{"formula": "HfBaSb2O8", "sg": "C2/m, monoclinic", "case": "biaxially strained by -0.75% in the (001) plane", "xc": "DFT-PBEsol", "remark": "doubtful", "direction-averaged hole mass mh (harmonic mean) [m₀]": 3.028}
{"formula": "Hg3GeO4", "sg": "P1, triclinic", "xc": "TASK", "remark": "doubtful", "direction-averaged hole mass mh (harmonic mean) [m₀]": 1.235}
{"formula": "C12H4Cl4S4", "sg": "P2_1/c, monoclinic", "case": "at a pressure of 4 GPa", "xc": "rVV10", "remark": "doubtful", "direction-averaged hole mass mh (harmonic mean) [m₀]": 4.894}
{"formula": "Ag3SO4F", "sg": "P-43m", "case": "-1.2% biaxial strain in the (001) plane", "xc": "HLE17", "direction-averaged hole mass mh (harmonic mean) [m₀]": 1.530}